Calculated properties

| Compound | Symmetry | Functional | Screening wavenumber [Å⁻¹] |
|---|---|---|---|
| Zn<sub>4</sub>CsAs<sub>3</sub> | P4/mmm | a fit to the RPA's screening (on r2SCAN's bands) | 1.21 |
| ZnMoO4 | P-1 | a fit to the RPA's screening (on r2SCAN's bands) | 1.32 |
| Zn4Ti3Ge3O16 | P1 | a fit to the RPA's screening (on r2SCAN's bands) | 1.43 |
| Ga<sub>2</sub>Cu<sub>2</sub>Li<sub>4</sub>Cs<sub>4</sub>Se<sub>5</sub>S<sub>3</sub> | C2 | a fit to the RPA's screening (on r2SCAN's bands) | 1.20 |
| ZrAgCsSeS<sub>2</sub> | P2<sub>1</sub>/m | a fit to the RPA's screening (on r2SCAN's bands) | 1.23 |
| Al<sub>4</sub>Bi<sub>2</sub>O<sub>9</sub> | Pbam | a fit to the RPA's screening (on r2SCAN's bands) | 1.36 |
| Sr2AgAsTe | P63/mmc | a fit to the RPA's screening (on r2SCAN's bands) | 1.19 |
| SrY2Ga2O5S2 | I4/mmm | a fit to the RPA's screening (on r2SCAN's bands) | 1.42 |
| CsRbBa2Zr2Nb2O12 | P-4m2 | a fit to the RPA's screening (on r2SCAN's bands) | 1.40 |
| W<sub>3</sub>TiZn<sub>4</sub>O<sub>12</sub> | Cm | a fit to the RPA's screening (on r2SCAN's bands) | 1.44 |
| Ta<sub>3</sub>TiHg<sub>3</sub>TlO<sub>14</sub> | R-3m | a fit to the RPA's screening (on r2SCAN's bands) | 1.38 |
| zircon-type VLaO<sub>4</sub> | - | a fit to the RPA's screening (on r2SCAN's bands) | 1.35 |
| Be<sub>2</sub>ZnO<sub>3</sub> | Cmc2<sub>1</sub> | a fit to the RPA's screening (on r2SCAN's bands) | 1.51 |
| Al<sub>4</sub>InN<sub>5</sub> | I-4 | a fit to the RPA's screening (on r2SCAN's bands) | 1.38 |
| InMgCuBaSe<sub>4</sub> | I-4 | a fit to the RPA's screening (on r2SCAN's bands) | 1.19 |
| Cs2AuF | Pnma | a fit to the RPA's screening (on r2SCAN's bands) | 1.17 |
| TaSrCs<sub>2</sub>O<sub>3</sub>F<sub>3</sub> | R3m | a fit to the RPA's screening (on r2SCAN's bands) | 1.36 |
| monoclinic La<sub>2</sub>SiO<sub>5</sub> | - | a fit to the RPA's screening (on r2SCAN's bands) | 1.40 |
| B<sub>2</sub>AsP | Pna2<sub>1</sub> | a fit to the RPA's screening (on r2SCAN's bands) | 1.38 |
| Mg2SiO4 | Fd-3m | a fit to the RPA's screening (on r2SCAN's bands) | 1.50 |
| In<sub>2</sub>SeS | Pmn2<sub>1</sub> | a fit to the RPA's screening (on r2SCAN's bands) | 1.21 |
| LaSiTe<sub>3</sub> | R-3 | a fit to the RPA's screening (on r2SCAN's bands) | 1.15 |
| (As2H4)(H2S)6(As4S4)4 | P1 | a fit to the RPA's screening (on r2SCAN's bands) | 1.19 |
| In<sub>5</sub>Tl<sub>3</sub>S<sub>8</sub> | Cc | a fit to the RPA's screening (on r2SCAN's bands) | 1.17 |